Simulation summary

rhombohedral LaAlO3 (R-3c), temperature: 300
functional: Boltzmann equation in PET-MAD, on a structure that the potential relaxed and DFT didn't
wave-like tunneling fraction of κ_L at 300 K from the Boltzmann transport equation with a machine learning potential: 7 %
relative contribution of four-phonon processes to the scattering of heat-carrying modes at 300 K, from the Boltzmann transport equation with a machine-learned potential: 7 %
phonon mean free path at 50% cumulative lattice thermal conductivity at 300 K (BTE, machine-learning potential): 5.0 nm

tetragonal Rb4UO5 (I4), temperature: 300
functional: Boltzmann equation in PET-OMat, on a structure that the potential relaxed and DFT didn't
wave-like tunneling fraction of κ_L at 300 K from the Boltzmann transport equation with a machine learning potential: 9 %
relative contribution of four-phonon processes to the scattering of heat-carrying modes at 300 K, from the Boltzmann transport equation with a machine-learned potential: 11 %
phonon mean free path at 50% cumulative lattice thermal conductivity at 300 K (BTE, machine-learning potential): 24.3 nm

TiRuTe (F-43m), temperature: 300
functional: Boltzmann equation in PET-MAD, on a structure that the potential relaxed and DFT didn't
wave-like tunneling fraction of κ_L at 300 K from the Boltzmann transport equation with a machine learning potential: 0.0 %
relative contribution of four-phonon processes to the scattering of heat-carrying modes at 300 K, from the Boltzmann transport equation with a machine-learned potential: 6 %
phonon mean free path at 50% cumulative lattice thermal conductivity at 300 K (BTE, machine-learning potential): 63.2 nm

orthorhombic SrSc2S4 (Cmcm), temperature: 300
functional: Boltzmann equation in PET-MAD, on a structure that the potential relaxed and DFT didn't
wave-like tunneling fraction of κ_L at 300 K from the Boltzmann transport equation with a machine learning potential: 11 %
relative contribution of four-phonon processes to the scattering of heat-carrying modes at 300 K, from the Boltzmann transport equation with a machine-learned potential: 13 %
phonon mean free path at 50% cumulative lattice thermal conductivity at 300 K (BTE, machine-learning potential): 10.3 nm

monoclinic Rb2SiSe3 (C2/m), temperature: 300
functional: Boltzmann equation in PET-MAD, on a structure that the potential relaxed and DFT didn't
wave-like tunneling fraction of κ_L at 300 K from the Boltzmann transport equation with a machine learning potential: 29 %
relative contribution of four-phonon processes to the scattering of heat-carrying modes at 300 K, from the Boltzmann transport equation with a machine-learned potential: 18 %
phonon mean free path at 50% cumulative lattice thermal conductivity at 300 K (BTE, machine-learning potential): 4.1 nm

NaCa3I7 (P-1), temperature: 300
functional: Boltzmann equation in PET-MAD, on a structure that the potential relaxed and DFT didn't
wave-like tunneling fraction of κ_L at 300 K from the Boltzmann transport equation with a machine learning potential: 25 %
relative contribution of four-phonon processes to the scattering of heat-carrying modes at 300 K, from the Boltzmann transport equation with a machine-learned potential: 17 %
phonon mean free path at 50% cumulative lattice thermal conductivity at 300 K (BTE, machine-learning potential): 15.2 nm

hexagonal Cd2Pt3O8 (P6_3mc), temperature: 300
functional: Boltzmann equation in PET-MAD, on a structure that the potential relaxed and DFT didn't
wave-like tunneling fraction of κ_L at 300 K from the Boltzmann transport equation with a machine learning potential: 4 %
relative contribution of four-phonon processes to the scattering of heat-carrying modes at 300 K, from the Boltzmann transport equation with a machine-learned potential: 5 %
phonon mean free path at 50% cumulative lattice thermal conductivity at 300 K (BTE, machine-learning potential): 42.4 nm

trigonal NaYAs4O12 (P-31m), temperature: 300
functional: Boltzmann equation in PET-MAD, on a structure that the potential relaxed and DFT didn't
wave-like tunneling fraction of κ_L at 300 K from the Boltzmann transport equation with a machine learning potential: 5 %
relative contribution of four-phonon processes to the scattering of heat-carrying modes at 300 K, from the Boltzmann transport equation with a machine-learned potential: 4 %
phonon mean free path at 50% cumulative lattice thermal conductivity at 300 K (BTE, machine-learning potential): 21.5 nm